Relaxed structures from a DFT study of atomic Cl adsorbed on Co/Si-terminated CoSi(100) precovered with 4.3 PF3 per nm²

They can include metastable forms and reference structures, such as a clean host or a free molecule. Learned potentials proposed many of the starting structures, and made any amorphous part.

A slab (ClCo48F15P5Si48), relaxed in rev-vdW-DF2 with the first 48 atoms held:
117
Lattice="12.4992 0 0 -3.1248 9.3744 0 0 0 25" pbc="T T F"
Co 0 2.219 6
Co 6.25 2.219 6
Co 3.125 5.344 6
Co 9.374 5.344 6
Co 0 8.469 6
Co 6.25 8.469 6
Si 0.983 0 6.055
Si 7.232 0 6.055
Si 4.107 3.125 6.055
Si 10.357 3.125 6.055
Si 0.983 6.25 6.055
Si 7.232 6.25 6.055
Si 4.687 0.58 6.874
Si 10.937 0.58 6.874
Co 2.468 1.562 6.929
Co 8.718 1.562 6.929
Si 1.562 3.704 6.874
Si 7.812 3.704 6.874
Co -0.657 4.687 6.929
Co 5.593 4.687 6.929
Si -1.562 6.829 6.874
Si 4.687 6.829 6.874
Co 2.468 7.812 6.929
Co 8.718 7.812 6.929
Co 4.687 2.468 8.21
Co 10.937 2.468 8.21
Co 1.562 5.593 8.21
Co 7.812 5.593 8.21
Co -1.562 8.718 8.21
Co 4.687 8.718 8.21
Si 0.58 1.562 8.264
Si 6.829 1.562 8.264
Si 3.704 4.687 8.264
Si 9.954 4.687 8.264
Si 0.58 7.812 8.264
Si 6.829 7.812 8.264
Co 5.344 0 9.139
Co 11.594 0 9.139
Si 3.125 0.983 9.084
Si 9.374 0.983 9.084
Co 2.219 3.125 9.139
Co 8.469 3.125 9.139
Si 0 4.107 9.084
Si 6.25 4.107 9.084
Co -0.906 6.25 9.139
Co 5.344 6.25 9.139
Si 3.125 7.232 9.084
Si 9.374 7.232 9.084
Co 0.013 2.231 10.423
Co 6.262 2.215 10.424
Co 3.137 5.343 10.421
Co 9.392 5.342 10.419
Co 0.015 8.468 10.421
Co 6.266 8.474 10.415
Si 0.99 0.013 10.486
Si 4.111 3.124 10.493
Si 10.361 3.135 10.493
Si 0.989 6.25 10.487
Si 7.239 6.251 10.487
Si 4.104 9.37 10.49
Si 4.699 0.554 11.319
Si 10.957 0.574 11.289
Co 8.71 1.557 11.342
Si 1.58 3.7 11.303
Si 7.833 3.682 11.298
Co 5.593 4.692 11.334
Si -1.554 6.812 11.296
Si 4.708 6.812 11.289
Co 8.706 7.817 11.331
Co 2.464 1.571 11.352
Co -0.664 4.693 11.356
Co 2.489 7.769 11.355
Co 10.97 2.447 12.6
Co 4.726 2.482 12.606
Co 1.604 5.586 12.6
Co 7.865 5.553 12.596
Co -1.534 8.694 12.582
Co 4.722 8.681 12.583
Si 0.563 7.754 12.795
Si 0.603 1.507 12.87
Si 6.822 1.484 12.857
Si 3.72 4.647 12.881
Si 9.965 4.599 12.915
Si 6.852 7.748 12.858
Si 9.457 0.853 13.409
Si 0.086 4.019 13.436
Si 6.319 4.011 13.416
Si 9.437 7.146 13.412
Si 3.205 0.912 13.466
Co 5.395 6.133 13.548
Si 3.253 7.122 13.526
Co 2.166 9.293 13.454
Co 8.49 9.262 13.547
Co 2.228 3.031 13.56
Co 8.458 2.953 13.575
Co -0.914 6.114 13.572
Cl 2.568 8.022 15.426
P 11.902 0.182 15.575
P 8.38 2.816 15.64
P 2.531 3.291 15.593
P -0.959 6.207 15.646
P 5.759 6.356 15.571
F 0.867 0.022 16.145
F 7.226 6.079 16.095
F 11.588 1.617 16.161
F 3.929 2.906 16.217
F 2.43 4.764 16.157
F 5.567 7.78 16.218
F 8.597 1.415 16.352
F 7.037 3.188 16.393
F 10.131 6.366 16.354
F -0.228 7.369 16.416
F 9.37 3.655 16.535
F -0.43 5.003 16.523
F 1.625 2.605 16.682
F 4.995 5.526 16.667
F 8.043 8.723 16.687

A slab (ClCo48F15P5Si48), relaxed in rev-vdW-DF2 with the first 48 atoms held:
117
Lattice="12.4992 0 0 -3.1248 9.3744 0 0 0 25" pbc="T T F"
Co 0 2.219 6
Co 6.25 2.219 6
Co 3.125 5.344 6
Co 9.374 5.344 6
Co 0 8.469 6
Co 6.25 8.469 6
Si 0.983 0 6.055
Si 7.232 0 6.055
Si 4.107 3.125 6.055
Si 10.357 3.125 6.055
Si 0.983 6.25 6.055
Si 7.232 6.25 6.055
Si 4.687 0.58 6.874
Si 10.937 0.58 6.874
Co 2.468 1.562 6.929
Co 8.718 1.562 6.929
Si 1.562 3.704 6.874
Si 7.812 3.704 6.874
Co -0.657 4.687 6.929
Co 5.593 4.687 6.929
Si -1.562 6.829 6.874
Si 4.687 6.829 6.874
Co 2.468 7.812 6.929
Co 8.718 7.812 6.929
Co 4.687 2.468 8.21
Co 10.937 2.468 8.21
Co 1.562 5.593 8.21
Co 7.812 5.593 8.21
Co -1.562 8.718 8.21
Co 4.687 8.718 8.21
Si 0.58 1.562 8.264
Si 6.829 1.562 8.264
Si 3.704 4.687 8.264
Si 9.954 4.687 8.264
Si 0.58 7.812 8.264
Si 6.829 7.812 8.264
Co 5.344 0 9.139
Co 11.594 0 9.139
Si 3.125 0.983 9.084
Si 9.374 0.983 9.084
Co 2.219 3.125 9.139
Co 8.469 3.125 9.139
Si 0 4.107 9.084
Si 6.25 4.107 9.084
Co -0.906 6.25 9.139
Co 5.344 6.25 9.139
Si 3.125 7.232 9.084
Si 9.374 7.232 9.084
Co 0.014 2.22 10.421
Co 6.261 2.219 10.414
Co 3.141 5.341 10.419
Co 9.392 5.351 10.426
Co 0.011 8.475 10.423
Co 6.263 8.467 10.421
Si 0.983 0.009 10.492
Si 4.111 3.124 10.48
Si 10.365 3.131 10.494
Si 0.993 6.257 10.498
Si 7.235 6.252 10.483
Si 4.11 9.371 10.487
Si 4.707 0.568 11.292
Si 10.952 0.56 11.302
Co 2.456 1.567 11.345
Co 8.71 1.57 11.331
Si 1.573 3.692 11.303
Si 7.825 3.693 11.297
Co -0.651 4.697 11.346
Co 5.608 4.663 11.324
Si -1.54 6.824 11.294
Si 4.691 6.792 11.324
Co 8.71 7.808 11.346
Co 2.456 7.814 11.355
Co 4.724 2.446 12.585
Co 10.98 2.431 12.604
Co 1.627 5.578 12.617
Co 7.853 5.574 12.595
Co -1.53 8.7 12.603
Co 4.71 8.688 12.584
Si 3.712 4.609 12.812
Si 0.583 1.48 12.911
Si 6.849 1.512 12.859
Si 9.98 4.62 12.864
Si 6.824 7.729 12.86
Si 0.603 7.755 12.882
Si 3.207 0.88 13.412
Si 9.42 0.883 13.417
Si 0.073 4.023 13.431
Si 9.459 7.118 13.419
Co 8.496 3.01 13.549
Si 6.339 4.01 13.453
Co 5.356 6.084 13.489
Si 3.191 7.168 13.544
Co 2.215 2.98 13.573
Co -0.887 6.141 13.56
Co 8.449 9.21 13.575
Co 2.237 9.285 13.554
Cl 4.279 6.517 15.454
P 5.622 0.261 15.577
P 8.757 3.339 15.576
P -0.585 6.441 15.587
P 8.317 9.135 15.641
P 2.251 2.947 15.651
F 5.319 1.723 16.104
F 8.569 4.816 16.106
F 7.058 0.107 16.206
F 10.173 3.042 16.211
F 0.876 6.268 16.159
F -0.877 7.883 16.166
F 6.897 9.332 16.319
F 2.445 1.566 16.402
F 0.969 3.422 16.447
F 8.71 7.818 16.429
F -0.258 0.785 16.533
F 3.321 3.767 16.462
F 7.886 2.634 16.68
F -1.338 5.621 16.697
F 1.702 8.854 16.688

A slab (ClCo48F15P5Si48), relaxed in rev-vdW-DF2 with the first 48 atoms held:
117
Lattice="12.4992 0 0 -3.1248 9.3744 0 0 0 25" pbc="T T F"
Co 0 2.219 6
Co 6.25 2.219 6
Co 3.125 5.344 6
Co 9.374 5.344 6
Co 0 8.469 6
Co 6.25 8.469 6
Si 0.983 0 6.055
Si 7.232 0 6.055
Si 4.107 3.125 6.055
Si 10.357 3.125 6.055
Si 0.983 6.25 6.055
Si 7.232 6.25 6.055
Si 4.687 0.58 6.874
Si 10.937 0.58 6.874
Co 2.468 1.562 6.929
Co 8.718 1.562 6.929
Si 1.562 3.704 6.874
Si 7.812 3.704 6.874
Co -0.657 4.687 6.929
Co 5.593 4.687 6.929
Si -1.562 6.829 6.874
Si 4.687 6.829 6.874
Co 2.468 7.812 6.929
Co 8.718 7.812 6.929
Co 4.687 2.468 8.21
Co 10.937 2.468 8.21
Co 1.562 5.593 8.21
Co 7.812 5.593 8.21
Co -1.562 8.718 8.21
Co 4.687 8.718 8.21
Si 0.58 1.562 8.264
Si 6.829 1.562 8.264
Si 3.704 4.687 8.264
Si 9.954 4.687 8.264
Si 0.58 7.812 8.264
Si 6.829 7.812 8.264
Co 5.344 0 9.139
Co 11.594 0 9.139
Si 3.125 0.983 9.084
Si 9.374 0.983 9.084
Co 2.219 3.125 9.139
Co 8.469 3.125 9.139
Si 0 4.107 9.084
Si 6.25 4.107 9.084
Co -0.906 6.25 9.139
Co 5.344 6.25 9.139
Si 3.125 7.232 9.084
Si 9.374 7.232 9.084
Co 0.015 2.216 10.42
Co 6.26 2.222 10.42
Co 3.143 5.342 10.423
Co 9.394 5.347 10.417
Co 0.013 8.474 10.424
Co 6.263 8.464 10.425
Si 0.986 0.007 10.492
Si 7.237 0.005 10.483
Si 4.111 3.131 10.488
Si 10.365 3.127 10.492
Si 7.237 6.25 10.481
Si 0.992 6.253 10.491
Si 4.704 0.572 11.295
Si 10.955 0.558 11.3
Co 8.713 1.572 11.332
Si 1.574 3.684 11.301
Si 7.828 3.695 11.292
Co -0.66 4.689 11.341
Co 5.601 4.684 11.339
Si -1.54 6.819 11.293
Si 4.7 6.802 11.322
Co 2.461 7.816 11.348
Co 8.715 7.804 11.341
Co 2.459 1.563 11.352
Co 10.98 2.425 12.604
Co 4.719 2.452 12.598
Co 1.615 5.56 12.599
Co 7.859 5.57 12.585
Co -1.531 8.694 12.603
Co 4.716 8.707 12.586
Si 3.717 4.615 12.846
Si 6.817 7.726 12.835
Si 0.58 1.471 12.911
Si 6.847 1.514 12.859
Si 9.981 4.62 12.862
Si 0.602 7.752 12.865
Si 3.207 0.878 13.428
Si 9.425 0.883 13.421
Si 0.068 4.015 13.428
Si 6.339 4.01 13.444
Si 9.457 7.111 13.42
Si 3.198 7.155 13.452
Co 2.215 2.979 13.568
Co 8.494 3.015 13.553
Co -0.88 6.138 13.554
Co 5.334 6.098 13.566
Co 8.443 9.198 13.571
Co 2.241 9.273 13.556
P 5.674 0.224 15.582
P 2.293 3.076 15.644
P 8.814 3.322 15.581
P -0.571 6.464 15.577
P 8.397 9.16 15.649
Cl 5.558 6.412 15.706
F 5.483 1.704 16.104
F 10.272 3.08 16.14
F 8.586 4.773 16.149
F 0.893 6.294 16.144
F -0.856 7.915 16.134
F 3.975 9.327 16.185
F 3.275 4.09 16.337
F 10.181 0.15 16.401
F 0.981 3.458 16.442
F 8.719 7.832 16.439
F -0.016 0.747 16.45
F 2.669 1.794 16.489
F 8.033 2.536 16.694
F -1.323 5.663 16.699
F 1.702 8.881 16.694

A slab (ClCo48F15P5Si48), relaxed in rev-vdW-DF2 with the first 48 atoms held:
117
Lattice="12.4992 0 0 -3.1248 9.3744 0 0 0 25" pbc="T T F"
Co 0 2.219 6
Co 6.25 2.219 6
Co 3.125 5.344 6
Co 9.374 5.344 6
Co 0 8.469 6
Co 6.25 8.469 6
Si 0.983 0 6.055
Si 7.232 0 6.055
Si 4.107 3.125 6.055
Si 10.357 3.125 6.055
Si 0.983 6.25 6.055
Si 7.232 6.25 6.055
Si 4.687 0.58 6.874
Si 10.937 0.58 6.874
Co 2.468 1.562 6.929
Co 8.718 1.562 6.929
Si 1.562 3.704 6.874
Si 7.812 3.704 6.874
Co -0.657 4.687 6.929
Co 5.593 4.687 6.929
Si -1.562 6.829 6.874
Si 4.687 6.829 6.874
Co 2.468 7.812 6.929
Co 8.718 7.812 6.929
Co 4.687 2.468 8.21
Co 10.937 2.468 8.21
Co 1.562 5.593 8.21
Co 7.812 5.593 8.21
Co -1.562 8.718 8.21
Co 4.687 8.718 8.21
Si 0.58 1.562 8.264
Si 6.829 1.562 8.264
Si 3.704 4.687 8.264
Si 9.954 4.687 8.264
Si 0.58 7.812 8.264
Si 6.829 7.812 8.264
Co 5.344 0 9.139
Co 11.594 0 9.139
Si 3.125 0.983 9.084
Si 9.374 0.983 9.084
Co 2.219 3.125 9.139
Co 8.469 3.125 9.139
Si 0 4.107 9.084
Si 6.25 4.107 9.084
Co -0.906 6.25 9.139
Co 5.344 6.25 9.139
Si 3.125 7.232 9.084
Si 9.374 7.232 9.084
Co 0.013 2.231 10.423
Co 6.262 2.215 10.425
Co 3.137 5.343 10.421
Co 9.392 5.342 10.419
Co 0.016 8.468 10.421
Co 6.266 8.474 10.415
Si 0.99 0.013 10.486
Si 4.112 3.124 10.493
Si 10.361 3.135 10.493
Si 0.989 6.25 10.486
Si 7.24 6.25 10.487
Si 4.104 9.37 10.489
Si 4.699 0.554 11.319
Si 10.957 0.574 11.289
Co 8.711 1.557 11.342
Si 1.58 3.7 11.303
Si 7.833 3.682 11.299
Co 5.593 4.692 11.334
Si -1.554 6.812 11.295
Si 4.708 6.812 11.289
Co 8.706 7.817 11.331
Co 2.464 1.571 11.352
Co -0.664 4.693 11.355
Co 2.488 7.769 11.355
Co 10.97 2.447 12.6
Co 4.726 2.482 12.606
Co 1.604 5.587 12.6
Co 7.864 5.553 12.596
Co -1.534 8.694 12.582
Co 4.722 8.681 12.583
Si 0.563 7.755 12.795
Si 0.603 1.507 12.87
Si 6.822 1.484 12.857
Si 3.72 4.647 12.88
Si 9.965 4.599 12.915
Si 6.852 7.748 12.858
Si 9.457 0.853 13.408
Si 0.086 4.018 13.436
Si 6.319 4.012 13.416
Si 9.438 7.146 13.411
Si 3.205 0.912 13.466
Co 5.395 6.133 13.548
Si 3.252 7.123 13.525
Co 2.166 9.293 13.453
Co 8.491 9.262 13.547
Co 2.228 3.031 13.56
Co 8.458 2.952 13.575
Co -0.914 6.113 13.572
Cl 2.567 8.021 15.427
P 11.904 0.173 15.576
P 8.372 2.809 15.64
P 2.525 3.291 15.594
P -0.963 6.197 15.646
P 5.755 6.354 15.572
F 0.871 0.015 16.143
F 7.218 6.068 16.1
F 11.584 1.603 16.171
F 3.921 2.907 16.222
F 2.419 4.763 16.158
F 5.568 7.777 16.219
F 8.587 1.405 16.346
F 7.024 3.175 16.387
F 10.126 6.358 16.351
F -0.228 7.351 16.425
F 9.356 3.645 16.544
F -0.442 4.985 16.517
F 1.617 2.603 16.679
F 4.983 5.527 16.665
F 8.05 8.704 16.684

A slab (ClCo48F15P5Si48), relaxed in rev-vdW-DF2 with the first 48 atoms held:
117
Lattice="12.4992 0 0 -3.1248 9.3744 0 0 0 25" pbc="T T F"
Co 0 2.219 6
Co 6.25 2.219 6
Co 3.125 5.344 6
Co 9.374 5.344 6
Co 0 8.469 6
Co 6.25 8.469 6
Si 0.983 0 6.055
Si 7.232 0 6.055
Si 4.107 3.125 6.055
Si 10.357 3.125 6.055
Si 0.983 6.25 6.055
Si 7.232 6.25 6.055
Si 4.687 0.58 6.874
Si 10.937 0.58 6.874
Co 2.468 1.562 6.929
Co 8.718 1.562 6.929
Si 1.562 3.704 6.874
Si 7.812 3.704 6.874
Co -0.657 4.687 6.929
Co 5.593 4.687 6.929
Si -1.562 6.829 6.874
Si 4.687 6.829 6.874
Co 2.468 7.812 6.929
Co 8.718 7.812 6.929
Co 4.687 2.468 8.21
Co 10.937 2.468 8.21
Co 1.562 5.593 8.21
Co 7.812 5.593 8.21
Co -1.562 8.718 8.21
Co 4.687 8.718 8.21
Si 0.58 1.562 8.264
Si 6.829 1.562 8.264
Si 3.704 4.687 8.264
Si 9.954 4.687 8.264
Si 0.58 7.812 8.264
Si 6.829 7.812 8.264
Co 5.344 0 9.139
Co 11.594 0 9.139
Si 3.125 0.983 9.084
Si 9.374 0.983 9.084
Co 2.219 3.125 9.139
Co 8.469 3.125 9.139
Si 0 4.107 9.084
Si 6.25 4.107 9.084
Co -0.906 6.25 9.139
Co 5.344 6.25 9.139
Si 3.125 7.232 9.084
Si 9.374 7.232 9.084
Co 0.013 2.218 10.425
Co 6.264 2.217 10.418
Co 3.14 5.341 10.425
Co 9.395 5.347 10.418
Co 0.013 8.472 10.42
Co 6.262 8.469 10.426
Si 0.99 0.003 10.495
Si 7.235 0.006 10.486
Si 4.114 3.121 10.485
Si 10.361 3.131 10.492
Si 0.984 6.258 10.489
Si 7.242 6.252 10.482
Si 4.7 0.558 11.307
Si 10.95 0.568 11.297
Co 8.713 1.566 11.342
Si 1.574 3.691 11.293
Si 7.833 3.69 11.294
Co -0.664 4.687 11.349
Co 5.603 4.686 11.32
Si -1.544 6.812 11.305
Si 4.71 6.81 11.306
Co 2.459 7.812 11.34
Co 8.713 7.815 11.34
Co 2.465 1.564 11.359
Co 4.727 2.437 12.597
Co 10.97 2.442 12.603
Co 1.597 5.572 12.594
Co 7.859 5.567 12.592
Co -1.518 8.685 12.607
Co 4.723 8.706 12.588
Si 3.719 4.622 12.805
Si 0.596 1.495 12.864
Si 6.839 1.492 12.875
Si 9.968 4.606 12.898
Si 0.592 7.742 12.908
Si 6.834 7.737 12.852
Si 9.446 0.876 13.439
Si 0.085 4.003 13.43
Si 6.316 4.011 13.403
Si 3.209 7.126 13.407
Si 9.428 7.138 13.427
Si 3.206 0.892 13.461
Co 5.334 6.103 13.546
Co 2.244 3.019 13.559
Co 8.461 2.985 13.564
Co -0.913 6.107 13.574
Co 2.24 9.23 13.568
Co 8.481 9.257 13.554
P 11.901 0.196 15.583
P 8.337 3.186 15.627
P 2.582 3.403 15.578
P -0.913 6.175 15.646
P 2.56 9.175 15.623
Cl 5.613 6.432 15.679
F 11.694 1.661 16.135
F 4.047 3.284 16.138
F 2.266 4.854 16.113
F 7.045 0.373 16.183
F -2.278 9.346 16.179
F 6.91 3.114 16.301
F 8.793 4.545 16.277
F -2.209 6.654 16.41
F 0.102 7.109 16.405
F 2.622 7.799 16.386
F -0.666 4.855 16.484
F 4.699 0.545 16.604
F 9.088 2.216 16.614
F 1.847 2.592 16.707
F 7.951 8.798 16.671
